First-principles data

PBEsol predicts that an isolated sheet of BiSb3Se3Te3 (+3% uniaxial strain in its plane, at right angles to a shortest lattice vector, other dimensions held) (remark: doubtful) has a CBM depth below vacuum of 4.96 eV.